{"formula": "methylated amorphous SiO2 as a model for SiOCH, with 2.8 Si–CH3 nm⁻² and 1.4 OH nm⁻²", "case": "reaction [C4H12NSi]* + Ru(chd)(CO)3 → [C4H12NSi]Ru(chd)(CO)2* + CO (Ru(chd)(CO)3 = tricarbonyl(1,3-cyclohexadiene)ruthenium) at a full inhibitor layer of bis(dimethylamino)dimethylsilane (bound by SiMe2(NMe2)2 + H* → SiC4H12N* + C2H7N; 0.7 per nm²), surface cell area 1.45 nm², p = 10 Pa", "xc": "transition-state theory on optB88-vdW//r2SCAN+rVV10", "remark": "not checked against measurements; an unconfirmed saddle; one patch of a glass that a learned potential made; the slab may have a lower form; with estimated vibrations", "Arrhenius activation energy of the surface reaction starting from the adsorbed state at 250 °C [eV]": 1.85, "log10 of the rate constant from the adsorbed state in s⁻¹ at 250 °C": -5.1, "base-10 logarithm of the reverse rate coefficient in s⁻¹ at 250 °C": 7.1, "lg of the reactive collision probability at the surface at 250 °C": -16.2}
{"formula": "bare Co(0001) surface", "case": "reaction Hf(NMe2)4 → C8H23HfN4* + H* (by C-H scission; Hf(NMe2)4 = tetrakis(dimethylamido)hafnium) at a full inhibitor layer of aniline (bound by aniline → C6H6N* + ½ H2; 2.0 per nm²), surface cell area 1.47 nm², p = 10 Pa", "xc": "transition-state theory on r2SCAN+rVV10", "remark": "not checked against measurements; an unconfirmed saddle; the inhibitors move aside, over an unknown barrier; with estimated vibrations", "Arrhenius activation energy of the surface reaction starting from the adsorbed state at 250 °C [eV]": 0.55, "log10(A / s⁻¹) for the reaction from the adsorbed state at 250 °C": 9.9, "log10 of the rate constant from the adsorbed state in s⁻¹ at 250 °C": 4.6, "base-10 logarithm of the reverse rate coefficient in s⁻¹ at 250 °C": 11.7, "lg of the reactive collision probability at the surface at 250 °C": -7.2}